Simulation summary

Compound  Symmetry  Method  Remark  Enthalpy of mixing ΔH_mix from the I-42m end members B4P3As and B4P3Sb [meV/atom]
B8P6SbAs  Amm2  PBEsol+D3(BJ)  doubtful: it includes the strain energy of another functional's geometry  6.849